Computed values

strontium titanate (Pm), Bi_Ti center, 1 in 6; DFT (PBE); total magnetic moment per cell: 0.995 μB; highest spin moment of any atom: 0.205 μB
Pb5Se4Te (C2/m), neutral Se_Pb center (site 1 of 3), 30-atom cell, from the pure elements; r2SCAN meta-GGA (remark: doubtful: it includes the strain energy of another functional's geometry); E_form: 2.36 eV
MgHgS2 (11-20) surface (R3m), 4.1 Å film; HSE06@PBE; calculated bandgap: 3.51 eV
zirconium nitride bromide, S_Br center in a sheet, 25% S; DFT (PBEsol) (remark: doubtful); E_vac − EF: 6.03 eV
tantalum pentoxide (010) surface (Cmmm), 13.0 Å film; DFT (PBEsol); EA: 4.75 eV [experiment: Ta2O5 (phase not stated): electron affinity = 3.3 eV]
Ag2AlGaAs2I2 (100) surface (C2), 9.2 Å film; DFT (PBEsol); EA: 4.28 eV
Ni2GeSi (010) surface (Pmn21), 16.0 Å film; DFT-LDA (remark: doubtful: it includes the strain energy of another functional's geometry); surface energy σ: 2.13 J/m2
ScHfSi (10-10) surface (P63/mmc), 16.1 Å film; PET-OMat-S (machine-learned potential); surface energy σ: 1.51 J/m2
Nb2AsP (Cm); DFT (PBE); cell length a: 12.07 Å; b lattice parameter: 3.413 Å; c-axis lattice parameter: 10.22 Å
L12 Fe3Pt (111) surface, 6.4 Å film; revPBE; E_vac − EF: 4.62 eV
hafnium titanate (010) surface (P21/m), 7.7 Å film; HSE06 hybrid DFT; calculated direct gap Eg,dir: 5.553 eV
Ga2AlAs3 (Imm2); r2SCAN meta-GGA; cell length a: 4.014 Å; b lattice parameter: 12.03 Å; c-axis lattice parameter: 5.666 Å; crystal density: 4.748 g/cm^3; mean NN distance: 2.453 Å; separation of the closest pair of atoms: 2.453 Å